DFT results

Crystal & Symmetry & System & Method & Remark & Result \\
\hline
sulfur-substituted ZnO in the wurtzite structure at an anion-site concentration of 4.17% & - & no external stress, supercell composition Zn48O46S2, one polar domain & r2SCAN & not checked against measurements & piezoelectric tensor element e33 1.23 C/m²; piezoelectric tensor element e31 -0.61 C/m²; piezoelectric tensor element e15 -0.48 C/m²; e31,f -1.22 C/m² \\
clean (0001) facet of Ru & - & reaction Hf(NMe2)4 → C8H23HfN4* + H* (by C-H scission; Hf(NMe2)4 = tetrakis(dimethylamido)hafnium) at a full inhibitor layer of diethyl sulfide (bound by Et2S → C2H5S* + C2H5*; 2.5 per nm²), less one molecule per cell,, surface cell area 1.57 nm² & rev-vdW-DF2//r2SCAN+rVV10 & not checked against measurements; no path to this product was searched; the inhibitors move aside, over an unknown barrier & reaction energy with the products still adsorbed, referenced to the separated reactants -1.40 eV \\
low-density amorphous InGaZnO4 (5.53 g/cm³) & - & O atom (bonded to 3 In and 1 Zn; 3.42 Å from the defect) at an O vacancy (charge 0; the missing O was bonded to 1 In, 1 Ga and 1 Zn; nearest metals Zn at 2.2 Å, In at 2.2 Å, Ga at 2.6 Å, Zn at 3.2 Å and Zn at 3.3 Å) & r2SCAN & not checked against measurements; a learned potential made the glass; it may ionize in a larger cell; with the core hole its sign may differ & initial-state oxygen 1s core-electron binding energy minus its mean value in the film without defects -0.67 eV; O 1s binding energy shift in the initial-state approximation, relative to the same atom without the defect -0.40 eV \\
gaseous Al(dmae) & - & name: (2-dimethylaminoethoxo)aluminium & binary-encounter-Bethe (BEB) theory on Hartree-Fock orbitals with an ωB97M-V threshold & not checked against measurements & peak total electron-impact ionisation cross-section 16.8 Å²; electron ionization (EI) cross-section peak energy 72 eV \\
Pb dissolved interstitially in low-k organosilicate glass (SiCOH) with two CH3 groups for every three Si & - & total cell charge +2, mean over cells of the lowest-energy site & r2SCAN & the glass is a bond-switching model & QTAIM charge of Pb 1.54 e; total magnetic moment 0 μ_B \\
amorphous In-Ga oxide (In:Ga = 1:1) & - & O atom (neighbours Ga at 1.87 Å (which has 4 O), Ga at 1.92 Å (4 O), In at 2.32 Å (6 O); 1.72 Å from the defect) at an O vacancy (charge +1; the missing O was bonded to 3 Ga; nearest metals Ga at 1.8 Å, Ga at 2.0 Å, Ga at 2.5 Å, In at 3.4 Å and Ga at 3.9 Å) & r2SCAN & a learned potential made the glass; it may ionize in a larger cell; this form is never the stable one in HSE06 & s-channel spin population in the atom's projector augmented-wave sphere 0.010 electrons; p-electron spin moment of the atom within its PAW sphere 0.041 electrons \\
gas-phase dissociative ionization e⁻ + WO(NMe2)2 → WO(NMe2) + NMe2⁺ + 2 e⁻ & - & - & ωB97M-V//ωB97X-D3(BJ) & not checked against measurements; a ground state's spin is unsure; the ion is taken intact, though it has a lower isomer & reaction threshold energy from thermochemistry at 0 K 13.02 eV \\
reaction cyclo[CH2CH2CH2CHCH]* → cyclo[CH2CH2CHCHCH]* + H* on Si-terminated TiSi(210) (axes b < c < a) & - & - & r2SCAN+rVV10//rev-vdW-DF2 & the same calculation in rev-vdW-DF2 missed its lab check & activation energy from the adsorbed reactant 0.77 eV; saddle-point energy with respect to the gaseous reactant -0.12 eV \\
Cu atom dissolved interstitially in amorphous Si3N4 & - & charge +2, Fermi level at the gap centre, ⟨lowest-energy site⟩ averaged over the simulation cells & PBEsol on r2SCAN geometries & not checked against measurements; a learned potential made the glass; the guest binds to a flaw of the glass in some cells & formation energy with μ_Cu = E(bulk Cu) 2.70 eV; solution energy relative to an isolated Cu atom -1.38 eV \\
gaseous Zn(CH2Ph)Cl & - & name: (benzyl)chlorozinc & ωB97M-V//ωB97X-D3(BJ) & - & C 2p character of the orbital vacated on vertical ionization 89 %; Zn 4s character of the orbital vacated on vertical ionization 5 %; rms radius of the hole orbital for vertical ionization 2.2 Å \\
anti-aligned ZrSe2 bilayer with a lateral offset midway between those of AbC AcB and AbC BaC stacking & - & at 4 GPa vertical pressure, sites listed from the bottom up, capitals for anions & LDA & not checked against measurements & ΔE (ΔH) relative to AbC AcB stacking 34.10 meV per unit cell; interlayer spacing d (between the facing atomic planes) 2.694 Å \\
interstitial H in amorphous In-Ga-Zn oxide (In:Ga:Zn = 1:3:2) & - & charge -1, with H bonded to Ga at 1.58 Å, and 2.54 Å from the nearest O & r2SCAN & a learned potential made the glass; this method's wavenumbers just missed their lab check & maximum harmonic vibrational wavenumber of H 1819 1/cm; Bader atomic charge of H -0.42 e \\
amorphous oxide of In and Zn in the atomic ratio 1:2 & - & O atom (bonded to 4 Zn; 2.69 Å from the defect) at interstitial H (charge -1; as H on metal; nearest metals Zn at 1.6 Å, In at 1.9 Å, Zn at 2.7 Å, Zn at 2.8 Å and Zn at 2.8 Å) & LAK on r2SCAN geometries & such values missed their lab check; a learned potential made the glass; the structure isn't a minimum in HSE06; usually not the lowest form at this charge & ¹⁷O NMR quadrupolar coupling parameter C_Q 2.09 MHz \\
LiHg3 & P63/mmc & r2SCAN-relaxed structure & LAK + Boltzmann transport with a constant mean free path & the same calculation in r2SCAN missed its lab check & ordinary low-field Hall coefficient RH for B ∥ a at 295 K (negative for electrons) -1.62 ×10⁻¹⁰ m³/C; weak-field ordinary Hall constant at 295 K for a c-axis field (positive if hole-like) -2.07 ×10⁻¹⁰ m³/C; orientationally averaged weak-field ordinary Hall coefficient at 295 K -1.77 ×10⁻¹⁰ m³/C \\
the gas-phase dissociative electron attachment e⁻ + RhMe(CO) → RhMe⁻ + CO & - & - & ωB97M-V//ωB97X-D3(BJ) & not checked against measurements & reaction threshold energy from thermochemistry at 0 K 1.03 eV \\
MoO2(NH2) adsorbed on Mo/N-terminated β-Mo2N(001) & - & - & r2SCAN+rVV10//rev-vdW-DF2 & the same calculation in rev-vdW-DF2 missed its lab check & formation energy taking Mo(s), NH3(g), H2O(g) and H2(g) as the reference states -3.18 eV \\
CH3C(C)CH2 adsorbed on Ni(111) & - & - & rev-vdW-DF2 & - & q_ads (Bader) -0.55 e; adsorbate-induced work function change, one adsorbate per 0.85 nm² -0.79 eV; harmonic ν_max of the adsorbate 3021 1/cm \\
one additional F atom incorporated in an amorphous WSi2 matrix & - & in equilibrium with ideal F2(g), most favorable site 50% filled, mean across cells & PBEsol on rescaled r2SCAN geometries & not checked against measurements; a cell of the glass isn't fully settled; a most stable site has a host atom moved to another place, and a lower one may have been missed; a learned potential made the glass & log₁₀[p_gas(25 °C)/bar] -70.8; log₁₀[p_gas(100 °C)/bar] -54.8; log₁₀[p_gas(400 °C)/bar] -26.7 \\
amorphous In-Ga-Zn oxide (In:Ga:Zn = 2:3:1) & - & Zn atom (bonded to 4 O at 1.96 to 1.99 Å), defect-free, quenched sample 2 & LAK on r2SCAN geometries & such values missed their lab check; a learned potential made the glass & ⁶⁷Zn C_Q -19.7 MHz \\
gas-phase reaction AlH(CH3)2 + CH3OH → Al(CH3O)(CH3)2 + H2 & - & - & ωB97M-V//ωB97X-D3(BJ) & - & Eckart tunneling correction factor for the highest transition state at 100 °C 1; Eckart tunneling correction factor for the highest transition state at 200 °C 1; Eckart tunneling correction factor for the highest transition state at 300 °C 1; Eckart tunneling correction factor for the highest transition state at 400 °C 1 \\
tBuNHNH2 adsorbed on α-cristobalite SiO2(101) with 4.9 single silanols per nm² & - & non-dissociative adsorption, θ = 0.61 nm⁻² & rev-vdW-DF2//r2SCAN+rVV10 & the same calculation in r2SCAN+rVV10 missed its lab check & ΔE_ads (negative means binding) -0.99 eV \\
β-Si3N4 (0001) facet functionalized with OH at 6.0/nm² and NH at 6.0/nm² & - & surface N atom (bonded to 2 Si, and to F of the adsorbate; accepting an H bond from O; 1.4 Å below the adsorbate-free surface's top heavy atom) beside reacted F2 (split into HF (with H from the slab, with no bond to the surface) and F (on N)), surface coverage 0.67 nm⁻² & r2SCAN+rVV10 & the surface is metastable, as it has a lower form; other products may be lower & smallest bonded N–Si distance 1.72 Å; max. N-Si bond distance 1.75 Å; N–F bond length to the adsorbate 1.45 Å; H···A contact length of the accepted hydrogen bond (D = O) 2.31 Å \\
SiMe4 adsorbed on Si(100)-(2×1), with one OH and one H on each dimer, and every OH on the same side of the row & - & coverage 0.85 per nm², intact & r2SCAN+rVV10 & - & deformation energy of the substrate 0.03 eV; adsorbate distortion energy 0.01 eV; adsorbate-surface interaction energy relative to the deformed fragments -0.43 eV; nonlocal dispersion component of E_ads -0.25 eV \\
H-covered Ge(110) & - & reaction GeH2(g) + H* → GeH3* (insertion in a surface bond) at a surface Ge atom, 1.36 nm² cell & rev-vdW-DF2//r2SCAN+rVV10 & not checked against measurements & pre-reaction adsorption energy, negative when bound -0.92 eV; reaction energy relative to the separated reactants -2.06 eV \\
GeH4 adsorbed on bare MgO(100) & - & coverage 0.71 per nm², intact & r2SCAN+rVV10 & not checked against measurements & ΔE_ads (negative means binding) -0.30 eV \\
Ni2Al3 & P-3m1 & Ni_Al, Al site, Wyckoff position 2d & r2SCAN + dilute-defect thermodynamics & not checked against measurements & effective energy of formation of the defect at low temperature, stoichiometric crystal 2.57 eV \\
gas-phase reaction Pb(OH)4 → Pb(OH)3 + OH & - & - & ωB97M-V//PBE0-D3(BJ) & not checked against measurements & reaction enthalpy for bond cleavage at 298 K 246.2 kJ mol⁻¹; Gibbs free energy of reaction at 298 K and 1 bar 200 kJ mol⁻¹; Gibbs free energy of reaction at 500 K and 1 bar 169 kJ mol⁻¹; Gibbs free energy of reaction at 700 K and 1 bar 138 kJ mol⁻¹ \\
gas-phase dissociative ionization e⁻ + V(NMe2)3 → V(NMe2)2⁺ + NMe2 + 2 e⁻ & - & - & r2SCAN-D4//ωB97X-D3(BJ) & not checked against measurements & reaction threshold energy from thermochemistry at 0 K 8.82 eV \\
the gas-phase silylation Ga(C2H5)3 + Si2H6 → Ga(C2H5)2(SiH3) + SiH3CH2CH3 & - & - & transition-state theory with Eckart tunneling on PW6B95-D3(BJ)//ωB97X-D3(BJ) & not checked against measurements & decadic logarithm of the reaction rate constant in cm³ per molecule per second at 100 °C in the high-pressure limit -32.0; decadic logarithm of the reaction rate constant in cm³ per molecule per second at 200 °C in the high-pressure limit -28.5; decadic logarithm of the reaction rate constant in cm³ per molecule per second at 300 °C in the high-pressure limit -26.1; decadic logarithm of the reaction rate constant in cm³ per molecule per second at 400 °C in the high-pressure limit -24.5 \\
a single Ru adatom on monolayer MoS2 under 1.5% of biaxial tension & - & - & transition-state theory on HSE06//r2SCAN+rVV10 with r2SCAN+rVV10's prefactor & the same calculation in r2SCAN+rVV10 missed its lab check on barriers & hopping rate per path in the easiest direction at 25 °C 0.12 s⁻¹; hopping rate per path in the easiest direction at 100 °C 66 s⁻¹; hopping rate per path in the easiest direction at 250 °C 89000 s⁻¹; hopping rate per path in the easiest direction at 400 °C 4.9e+06 s⁻¹ \\
Si(OH)3(NHCH3) + HF → CH3(NH2) + SiF(OH)3 (in water) & - & solutes in molecular (undissociated) form, 1 M in pure water, implicit solvation only & LC-ωPBE-D3(BJ)/SMD//B3LYP-D4 & checked against only a few measurements; the continuum hydrates HF too weakly & free energy of reaction ΔGr (T = 25 °C) -80.7 kJ mol⁻¹ \\
a free-standing (001) film of 6 cation layers cut from monoclinic (P21/c) HfO2 & - & with 2 HCl taken up on each face per 26 Å² cell & r2SCAN+rVV10 & not checked against measurements & average cation Bader charge in cation layer 1 from the surface (averaged over both surfaces) 2.62 e; average cation Bader charge in cation layer 2 from the surface (averaged over both surfaces) 2.65 e; average cation Bader charge in cation layer 3 from the surface (averaged over both surfaces) 2.65 e \\